First-principles data

Compound, Symmetry, Case, Functional, Remark, Result
Mn6Fe3Co2Ni, Cm, Cm order with 67% unlike pairs, HSEsol, -, theoretical band gap 0.00 eV
orthorhombic Bi3Sc4Se, Cmmm, at a pressure of 1.5 GPa, mBEEF, -, density of states within about 0.2 eV of the Fermi level 0.350 states/eV per atom
Cd2Al3GaSe8, C2, -, r²SCAN, -, formation energy -0.92 eV/atom
La3CuN3, P4/mmm, -, vdW-DF2, -, formation energy -1.25 eV/atom
trigonal Au4Ca3Sr, P3m1, -, HSE, -, lowest optical phonon at the zone centre (negative if imaginary) 16.26 cm⁻¹
tetragonal ZnCuAgGeTe4, I-4, +2% (001) biaxial strain, SevenNet-0 (machine-learned potential), -, volume 30.0 Å³/atom
In4N2PSb, Amm2, -, TM, doubtful: it includes the strain energy of another functional's geometry, formation energy 0.20 eV/atom
tetragonal FeLaO3, P4mm, -, r2SCAN+rVV10, -, onset of strong absorption (10 per μm) 3.227 eV; reflectance at 589 nm 21.23 %; refractive index at 589 nm 2.659; extinction coefficient at 589 nm 0.338; refractive index at 193 nm 1.911; extinction coefficient at 193 nm 0.814
monoclinic Pb2BaCs2Te4, C2/m, -, MACE-MPA-0+D3(BJ) (machine-learned potential), -, formation energy -0.90 eV/atom
triclinic C20Cl14N4, P-1, at a pressure of 3 GPa, PBEsol+D3(BJ), -, hole mass (harmonic mean over directions) 3.586 m_e
triclinic C17H13F3O5S, P-1, at a pressure of 2 GPa, rVV10, doubtful, lattice constant a 7.731 Å
tetragonal Ta4BaO6, P4/mmm, -, MACE-MPA-0 (machine-learned potential), without LO-TO splitting, highest zone-center phonon 452 cm-1
triclinic C4H8N10O8, P-1, at a pressure of 3 GPa, DFT-LDA, -, hole mass (harmonic mean over directions) 2.591 m_e
orthorhombic HfAg2Cs2S4, C222, using the Cs2Na2HfS4 cell parameters, HSE, -, theoretical smallest direct gap 3.299 eV; hole mass (harmonic mean over directions) 1.036 m_e
orthorhombic Ni4Au5Pd, Cmmm, -, HSEsol, -, theoretical band gap 0.00 eV
C4Br6, C2/m, -, r2SCAN+D3(BJ), -, volume 31.3 Å³/atom